First-principles data

Q: What does r²SCAN with HSE06 band edges + a polaron self-interaction correction give for an In-on-Al substitution in rhombohedral lanthanum aluminate (space group #167) (remark: such peaks were too low in GaN)?
A: The peak emission energy Eem for electron capture at charge +1 (if radiative) is 3.78 eV.

Task: estimate the r²SCAN with HSE06 band edges result for a Re-on-Ti substitution in cubic strontium titanate (space group #221) (remark: a charge may not be stable; such peaks were too low in GaN).
Answer: PL band maximum ħω_max for radiative capture of a VBM hole in charge state +2 1.25 eV

Q: What does r²SCAN with HSE06 band edges give for a Li-on-C substitution in silicon carbodiimide nitride (space group #41) (remark: such peaks were too low in GaN)?
A: The peak emission energy Eem for electron capture at charge +1 (if radiative) is 1.45 eV.

Q: What does r²SCAN+rVV10 with HSE06 band edges give for interstitial Au in stibnite Sb2S3 (space group Pnma) (remark: a lower state may be missing; such peaks were too low in GaN)?
A: The PL band maximum ħω_max for radiative capture of a VBM hole in charge state -1 is 0.60 eV.

Q: What does r²SCAN with HSE06 band edges give for interstitial Si in InAl7N8 (space group Cm) (an ordered alloy) (remark: a lower state may be missing; such peaks were too low in GaN)?
A: The PL band maximum ħω_max for radiative capture of a VBM hole in charge state 0 is 2.42 eV.

Q: What does r²SCAN+rVV10 with HSE06 band edges give for a Bi-on-Mo substitution in 2H-molybdenum diselenide (space group #194) (remark: not converged with the cell's size; such peaks were too low in GaN; this method missed its lab check on levels)?
A: The peak emission energy Eem for electron capture at charge 0 (if radiative) is 0.86 eV.

Task: estimate the r²SCAN with HSE06 band edges result for a W interstitial in ordered ZnSe0.25S0.75 (space group #215) (alloy with an ordered atomic arrangement) (remark: a lower state may be missing; such peaks were too low in GaN).
Answer: PL band maximum ħω_max for radiative capture of a VBM hole in charge state +1 1.39 eV

Task: estimate the r²SCAN with HSE06 band edges result for Bi on In's site in InAl3As4 (space group P-43m) (an ordered alloy) (remark: such peaks were too low in GaN).
Answer: peak emission energy Eem for electron capture at charge +1 (if radiative) 1.00 eV